Calculated properties

Compound & Space group & System & Functional & Remark & Conduction-band effective mass [m_0] \\
\hline
O8 Sc1 Ta2 Y1 & P2 & +1.6% biaxial strain in the (001) plane & DFT (PBEsol) & doubtful & 2.00 \\
ilmenite MgSnO$_{3}$ & - & at 2.5 GPa & TASK & - & 0.39 \\
B5 In1 N6 & P$\bar{6}$2m & - & rev-vdW-DF2 & - & 0.98 \\
In3Ga2P5 & I-4m2 & - & LAK & - & 0.12 \\
Hf1 O6 Pb2 Ti1 & P4mm & - & DFT (PBEsol) & doubtful & 0.95 \\
NaSbF6 & Fm-3m & +1.6% uniaxial strain along [110] & r2SCAN meta-GGA & - & 0.95 \\
O4 Si1 Ti1 & Cmmm & - & LDA (VWN) & - & 0.83 \\
C1 O8 Si3 & P1 & - & mBJ & - & 0.73 \\
Hg1 Se6 Zn5 & Pm & +2% biaxial strain in the (001) plane & DFT-LDA & - & 0.05 \\
Li1 Na3 S4 Zn2 & Imm2 & +2.4% uniaxial strain along [100] & DFT (PBEsol) & - & 0.22 \\
Bi1 K1 O2 & R$\bar{3}$m & - & BLYP & - & 0.37 \\
ordered Ge$_{0.5}$Si$_{0.5}$O$_{2}$ & Pc & +0.5% uniaxial strain along [010] & DFT (PBEsol) & - & 0.61 \\